Computed values

TlAlTe2 (I4/mcm) / DFT-r2SCAN / average electron effective mass: 0.38 m_e
Al2As3GaIn3P3 (Cm), -2% uniaxial strain along [001] / DFT-PBE / average electron effective mass: 0.06 m_e